Computed values

We ran DFT-r2SCAN on an O atom (neighbours Ga at 1.80 Å (which has 3 O), Zn at 1.95 Å (4 O), In at 2.19 Å (6 O); 1.92 Å from the defect) at an O vacancy holding one H (charge 0; as H on metal; the missing O was bonded to 2 In, 1 Ga and 1 Zn; nearest metals Zn at 2.0 Å, In at 2.3 Å, In at 2.3 Å, Ga at 2.3 Å and Ga at 3.3 Å) in amorphous indium gallium zinc oxide with an atomic ratio of In:Ga:Zn = 4:1:1 (remark: not checked against measurements; a learned potential made the glass; it may ionize in a larger cell; this form is never the stable one in HSE06) and found that its ¹⁷O a_iso is -47.9 MHz, its principal value of A(¹⁷O) with the smallest magnitude is -36.4 MHz, its principal value of A(¹⁷O) with the second-largest magnitude is -36.7 MHz and its ¹⁷O HFC tensor principal value of greatest magnitude is -70.6 MHz.